Compound & Symmetry & System & Functional & Remark & Surface energy [J m-2] \\
\hline
Co1 Fe1 Ni2(10-10) surface & No. 164 & 8.5 Å film & PBEsol & - & 2.51 \\
Pb1 Se2 Sr1(110) surface & No. 123 & 9.2 Å film & vdW-DF3-opt2 & doubtful: it includes the strain energy of another functional's geometry & 0.38 \\
Co1 Ru3(0001) surface & No. 194 & 8.3 Å film & r2SCAN & - & 2.73 \\
PbCdSnS3 & P3m1 & (11-20) surface, 6.0 Å film & MS0 & doubtful: it includes the strain energy of another functional's geometry & 0.37 \\
Ge2 Ru2 Sr1(001) surface & No. 70 & 9.7 Å film & HSE06 & doubtful: it includes the strain energy of another functional's geometry & 2.17 \\
BaFeP & P4/nmm & (100) surface, 5.7 Å film & r²SCAN+SOC & - & 0.79 \\
Ba1 N1 O1 Y1(110) surface & No. 29 & 10.9 Å film & PBEsol & - & 0.63 \\
InAlSbAs & P3m1 & (11-20) surface, 4.3 Å film & N12 & doubtful: it includes the strain energy of another functional's geometry & 0.37 \\
Ag2 Cu5(11-20) surface & No. 166 & 5.3 Å film & MACE-MPA-0 (machine-learned potential) & - & 1.07 \\
O3 Os1 Sr1(001) surface & No. 12 & 4.1 Å film & r²SCAN+rVV10 & - & 1.09 \\
Bi2 O6 Zn1(10-11) surface & No. 162 & 9.7 Å film & optPBE-vdW & doubtful: it includes the strain energy of another functional's geometry & 0.70 \\
Co7 Cu1(100) surface & No. 44 & 3.7 Å film & LDA & doubtful: it includes the strain energy of another functional's geometry & 3.50 \\
Au1 Ca5 Zn4(110) surface & No. 123 & 7.6 Å film & PBEsol & - & 0.77 \\
Co2Ni8Zn & C2/m & (100) surface, 18.2 Å film & PBEsol & - & 3.06 \\
B1 P1 Ta2(11-20) surface & No. 194 & 5.0 Å film & HSE06 & doubtful: it includes the strain energy of another functional's geometry & 3.34 \\
Al1 Ti3 Zn1(001) surface & No. 63 & 7.8 Å film & r2SCAN & - & 1.90 \\
PrCuSb2 & P4/nmm & (100) surface, 4.3 Å film & PBEsol+SOC & - & 0.86 \\
Ru4 Sc1 Sn6(001) surface & No. 121 & 14.6 Å film & PBEsol & - & 1.62 \\
In1 Pt2 Sr2(010) surface & No. 15 & 11.9 Å film & vdW-DF2 & doubtful: it includes the strain energy of another functional's geometry & 1.00 \\
Fe1 La1 P2 Ru1(100) surface & No. 119 & 9.8 Å film & MACE-MPA-0 (machine-learned potential) & - & 1.43 \\
B2 Ba2 Mg1 S6(100) surface & No. 12 & 5.0 Å film & r2SCAN & - & 0.51 \\
Ag1 Pd1 Zr1(100) surface & No. 107 & 8.7 Å film & HSE06 & doubtful: it includes the strain energy of another functional's geometry & 2.02 \\
Al5 Co4 Ta1(110) surface & No. 123 & 4.0 Å film & vdW-DF-cx & doubtful: it includes the strain energy of another functional's geometry & 2.53 \\
HfTa3C2As2 & P3m1 & (11-20) surface, 5.0 Å film & r2SCAN & - & 2.35 \\